free-standing Hf0.5Zr0.5O2 slab (parent phase: polar orthorhombic Pca21, orientation: (100), cation layers: 4), alternating hafnium and zirconium planes, polar c axis, lattice relaxed in the film plane, areas taken as cut, both faces bare and named by the polarization as cut
functional: HSE06 on r2SCAN+rVV10 geometries
remark: not checked against measurements
polymorph energy of the bulk from which the slab was cut, measured from the monoclinic (P21/c) bulk: 66.5 meV per cation

t-ZrO2 (001) slab in vacuum (P42/nmc, 2 cation layers), indexing cell: 3.6 × 3.6 × 5.2 Å, surface substitution: O → 2 F, count on each face: 2 per 26 Å² cell
functional: r2SCAN on r2SCAN+rVV10 geometries
remark: not checked against measurements
polymorph energy of the bulk from which the slab was cut, measured from the monoclinic (P21/c) bulk: 79.8 meV per cation

free-standing HfO2 slab (parent phase: polar orthorhombic Pca21, orientation: (111), cation layers: 5), c-axis polarization, per 45 Å² cell: 2 extra F⁻ on the positive side, 2 F in place of O on the negative side
functional: r2SCAN on r2SCAN+rVV10 geometries
remark: not checked against measurements
polymorph energy of the bulk from which the slab was cut, measured from the monoclinic (P21/c) bulk: 61.7 meV per cation
vacuum-level shift on going from the negatively to the positively polarised face: 0.05 eV